Simulation summary

magnesium germanium arsenide in #122, gold replacing magnesium (Au_Mg), site fraction 1/8 / MACE-MPA-0 (machine-learned potential) / substitution energy 1.1 eV
chalcopyrite silver aluminium sulfide in #122, indium replacing silver (In_Ag), site fraction 1/8 / HSE06 hybrid DFT / substitution energy 1.3 eV